First-principles data

crystal	symmetry	system	functional	remark	result
IrLa₆O₁₂	R3̄	-	r2SCAN meta-GGA	-	largest spin moment on one atom 1.652 μB
Hf3SiO	Cmcm	-	MACE-MPA-0 (machine-learned potential)	-	bulk modulus 178 GPa
Mo₄Ti₅	P3̄m1	-	HSE06 hybrid DFT	-	volume 16 Å³/atom
Fe₃Ni₄Co	I4/mmm	with the lattice vectors of CoPt₄Fe₃	GGA-PBEsol	doubtful	mean distance to the nearest neighbour 2.642 Å; mean distance from the Ni site to its 12 nearest neighbours 2.659 Å
KTlCl2	R-3m	-	HSE06 hybrid DFT	-	theoretical band gap 4.7 eV
SbRhF6	R-3	-	r2SCAN meta-GGA	doubtful: it relaxed to a cell whose proportions differ from the given one's by over 8%	hole mass (harmonic mean over directions) 3.788 m_e
SnCdCu₂S₃Se	Cm	Cm atomic arrangement with 50% mixed pairs	GGA-PBEsol	-	formation energy -0.3 eV/atom
Pd₅Ni₇Ti₂Sc₂	I4̄2m	(001)-plane biaxial strain: +3%, cell clamped out of plane	r2SCAN meta-GGA	-	mean distance to the nearest neighbour 2.662 Å; shortest distance from Ni to its first shell of neighbours 2.630 Å; longest distance from Ni to its first shell of neighbours 2.784 Å
ZnLiTlS₂	I4̄m2	-	GGA-PBEsol	-	volume 20 Å³/atom
CuCs₂Te₂	C2/m	with the lattice vectors of Cs₂PdTe₂	r2SCAN meta-GGA	-	density of states within about 0.2 eV of the Fermi level 0.434 states/eV per atom
C₂₈H₁₀F₈Se₄	P2₁/c	-	HSE06+D3	-	theoretical band gap 2.1 eV
Ir₆Hf₃ScY₂	Immm	-	HSE06 hybrid DFT	-	formation energy -1.0 eV/atom